CH3CH2I adsorbed on Ru(0001) precovered with 3.1 Me-amd per nm², 1.59 nm² cell, Me-amd: N,N'-dimethylacetamidinate / optB88-vdW//rev-vdW-DF2 (remark: the same calculation in rev-vdW-DF2 missed its lab check on clean surfaces) / surface binding energy of the adsorbate, Eb (negative if bound) -0.63 eV
HCOOH adsorbed on the Rh(211) surface precovered with 9.4 × 10^14 CO/cm², surface cell area 1.07 nm² / optB88-vdW//rev-vdW-DF2 (remark: the same calculation in rev-vdW-DF2 missed its lab check on clean surfaces) / surface binding energy of the adsorbate, Eb (negative if bound) -0.78 eV / shift in adsorption energy vs. the clean surface (positive if weaker) 0.24 eV